Calculated properties

Task: estimate the r2SCAN + T-matrix and Boltzmann transport result for Cu in an interstitial position (Cu<sub>i</sub>) in 3C-SiC (q = +1, without phonon-carrier scattering) (remark: this method missed its lab check on dopants that give free carriers; the defect's scattering is probably a little low; may not be converged in the phonon mesh; rough, as it's largely extrapolated to long waves).
Answer: κ<sub>L</sub> at 300 K with 1 × 10²¹ defects/cm³ 84.1 W/m-K